Calculations on trigonal HfTi$_{5}$C$_{4}$ [#156] (at 12 GPa) with OFR2 yield an electronic density of states near the Fermi level (within about 0.2 eV) of 0.325 states/eV per atom.

Calculations on Cr2Rh3 [I4/mmm] with LDA yield an electronic density of states near the Fermi level (within about 0.2 eV) of 1.012 states/eV per atom.

With mBEEF, we obtain for tetragonal W$_{2}$MoGa$_{2}$ [#127] an electronic density of states near the Fermi level (within about 0.2 eV) of 0.628 states/eV per atom.

With vdW-DF-cx, we obtain for monoclinic Sr$_{5}$LaN$_{4}$ [#12] (-0.5% (100) biaxial strain) (remark: doubtful: the average over energy may be far from the value at the Fermi level itself, and can even change the other way) an electronic density of states near the Fermi level (within about 0.2 eV) of 0.300 states/eV per atom.

With r²SCAN, we obtain for Ba2HfBiO6 [P-1] an electronic density of states near the Fermi level (within about 0.2 eV) of 0.237 states/eV per atom.

Calculations on Au3AsSeS2 [Cm] with optB88-vdW (remark: doubtful) yield an electronic density of states near the Fermi level (within about 0.2 eV) of 0.070 states/eV per atom.

With r²SCAN, we obtain for B2 VRu [Pm-3m] (at 8 GPa) an electronic density of states near the Fermi level (within about 0.2 eV) of 1.482 states/eV per atom and a mean Fermi speed of 3.339 10⁵ m/s.

Calculations on orthorhombic NiFe$_{3}$O$_{6}$ [#65] with r2SCAN+rVV10 (remark: not the ground state) yield an electronic density of states near the Fermi level (within about 0.2 eV) of 0.293 states/eV per atom, a spin polarization ratio near the Fermi energy of -98.33 % and a largest on-site spin moment of 2.605 Bohr magnetons.

With r2SCAN+rVV10, we obtain for orthorhombic PtPdHgIn [#47] an electronic density of states near the Fermi level (within about 0.2 eV) of 0.417 states/eV per atom and a mean Fermi speed of 7.176 10⁵ m/s.

With r²SCAN, we obtain for tetragonal NbTa$_{2}$Fe$_{3}$ [#123] an electronic density of states near the Fermi level (within about 0.2 eV) of 0.693 states/eV per atom, a spin polarization ratio near the Fermi energy of 56.22 %, an isotropic shear modulus μ (Hill approximation) of 76.17 GPa, a modulus of elasticity (Hill average) of 202.6 GPa, a C$_{11}$ of 311.0 GPa and a C$_{12}$ of 142.8 GPa.

Calculations on orthorhombic Sn$_{2}$Hg$_{3}$Se$_{2}$Te$_{3}$ [#44] with MVS yield an electronic density of states near the Fermi level (within about 0.2 eV) of 0.204 states/eV per atom.

Calculations on tetragonal Ta$_{3}$Mo$_{5}$ [#123] with LDA+SOC yield an electronic density of states near the Fermi level (within about 0.2 eV) of 0.473 states/eV per atom.